We ran HISS on a Ge dangling bond (backed by two Ge and one O) with Al in place of the Ge near the interface of GeO2 on Ge(001) (0.8 Å into the Ge from interface 1) (remark: one site in one model; shallow levels aren't counted; the defect moves or rebonds away from this site) and found that its energetically favored charge state with E<sub>F</sub> at the VBM of germanium is -1 e and its defect charge state with the Fermi level at the Ge conduction band edge is -2 e.